First-principles data

[r2SCAN meta-GGA] Y2As4O9 in P-1: mean phonon frequency (Y) = 176 cm-1, mean phonon frequency (As) = 236 cm-1, mean phonon frequency (O) = 429 cm-1
[r2SCAN meta-GGA] Ag2CaGe2 in I4/mmm: superconducting temperature at other mu star (0.10) = 0.00 K, superconducting temperature at other mu star (0.16) = 0.00 K
[r2SCAN+rVV10] AgLaBaTe2Se in Cmcm, at 300 K: cubic forces at classical thermal displacements percent of harmonic = 21, four phonon percent of heat carrying phonons scattering = 8, tunnelling percent of conductivity = 6
[r2SCAN+U] VMnBiO5 in P-1: vibrational free energy (50 K) = 64 meV/atom, vibrational free energy (100 K) = 61 meV/atom, vibrational free energy (200 K) = 50 meV/atom, vibrational free energy (298 K) = 31 meV/atom, vibrational free energy (600 K) = -65 meV/atom, vibrational free energy (1000 K) = -247 meV/atom
[HSE06+SOC] NiP in Pbca, electrons in the conduction band: Seebeck coefficient at 600 K (doping 1e+18 per cm³) = -4 μV/K, Seebeck coefficient at 600 K (doping 1e+19 per cm³) = -4 μV/K, Seebeck coefficient at 600 K (doping 1e+20 per cm³) = -5 μV/K, Seebeck coefficient at 600 K (doping 1e+21 per cm³) = -9 μV/K
[r2SCAN+U] γ-V2CoO6, at 300 K: lattice thermal conductivity (a) = 4.8 W/(m K), lattice thermal conductivity (b) = 4.7 W/(m K), lattice thermal conductivity (c) = 4.8 W/(m K)
[r2SCAN+rVV10] SrGa2Te4 in Cccm, at 300 K: median free path (heat carriers) = 27 nm, median speed (heat carriers) = 1.6 km/s, median lifetime (heat carriers) = 15 ps
[HSE06+SOC] cubic K2SiF6 in Fm-3m, holes (remark: The holes are so heavy that they may hop rather than move in bands, which the calculation assumes): Seebeck coefficient at 300 K (doping 1e+18 per cm³) = 851 μV/K, Seebeck coefficient at 300 K (doping 1e+19 per cm³) = 652 μV/K, Seebeck coefficient at 300 K (doping 1e+20 per cm³) = 454 μV/K, Seebeck coefficient at 300 K (doping 1e+21 per cm³) = 256 μV/K
[r2SCAN meta-GGA] GaScCu2O4 in P-3m1: rms displacement at 298 K (Cu, c) = 0.062 Å, rms displacement at 298 K (Cu, perpendicular to c) = 0.128 Å, rms displacement at 298 K (Sc, c) = 0.100 Å, rms displacement at 298 K (Sc, perpendicular to c) = 0.060 Å, rms displacement at 298 K (Ga, c) = 0.075 Å, rms displacement at 298 K (Ga, perpendicular to c) = 0.066 Å
[HSE06 hybrid DFT] CaHfSi2O7 in C2: electronic permittivity = 2.99, refractive index = 1.73, birefringence = 0.040, reflectance below the gap = 0.071, electronic polarisability = 12.9 Å³ per formula unit
[r2SCAN meta-GGA] CaMg3Si4O12 in C2, at 600 K: frequency below which heat is carried (50%) = 96 cm-1, frequency below which heat is carried (90%) = 395 cm-1
[r2SCAN+SOC] BiCuS in P1 (remark: The undoped crystal's own electrons and holes change the coefficient by 10 μV/K or more up to 10²¹ per cm³ at 300 K, up to 10²¹ at 600 K and up to 10²¹ at 900 K, and the second set's often at heavier doping and lower temperature too. Those values, of which some even have their sign reversed, hang on the overlap, and on giving electrons and holes the same relaxation time. r2SCAN can close a real gap. HSE06 gives these bands no gap): undoped Seebeck coefficient (best conducting, 300 K) = -26 μV/K, undoped Seebeck coefficient (best conducting, 600 K) = -55 μV/K, undoped Seebeck coefficient (best conducting, 900 K) = -78 μV/K, undoped Seebeck coefficient (second, 300 K) = 38 μV/K, undoped Seebeck coefficient (second, 600 K) = 85 μV/K, undoped Seebeck coefficient (second, 900 K) = 113 μV/K